DFT results

Task: estimate the HSE06+D3 result for alpha-AlLiO2 [R-3m].
Answer: net magnetic moment 0.0 μB/atom

Q: What does r2SCAN+D4 give for TbGaI [P-3m1]?
A: The shear modulus is 20 GPa and the Young's modulus is 50 GPa.

Task: estimate the the study of doping limits (r2SCAN+rVV10, against HSE06's band edges) result for tetragonal InTlTe2.
Answer: n-type doping limit below the conduction-band bottom -0.25 eV and p-type doping limit above the valence-band top -0.58 eV

Task: estimate the r2SCAN result for NiVSi [Pnma].
Answer: volume 12 Å³/atom